Simulation summary

compound & space group & method & result \\
\hline
Zr$_{5}$Hf$_{2}$Sc$_{5}$ & P-1 & r2SCAN meta-GGA & principal EFG component V$_{zz}$ at the Hf site 7.55 ×10²¹ V/m²; asymmetry parameter of the electric field gradient at Hf 0.31; absolute value of the nuclear quadrupole coupling constant of hafnium 615 MHz; highest Hf NQR frequency 130 MHz \\
InSiTe & R-3m & r²SCAN+rVV10 & principal EFG component V$_{zz}$ at the In site -14.6 ×10²¹ V/m²; asymmetry parameter of the electric field gradient at In 0.00; absolute value of the nuclear quadrupole coupling constant of indium 273 MHz; highest In NQR frequency 45.5 MHz; principal EFG component V$_{zz}$ at the Si site -1.03 ×10²¹ V/m²; asymmetry parameter of the electric field gradient at Si 0.00 \\